Calculated properties

At the DFT (r2SCAN) level, H occupying an interstitial site at the coincidence boundary between Al3Sc(111) and Ti-terminated TiN(111) (one solute atom per 0.87 nm², matched at 1:4 surface cells, rotated by 0°, TiN strained by -3.4% and -3.4%) (remark: not checked against measurements; an idealized interface, with no sites tried inside the TiN; the conductor would break within itself first) shows a free-surface segregation energy (interstitial, bulk Al3Sc reference, solute on the TiN fracture face, negative = binding) of -2.03 eV.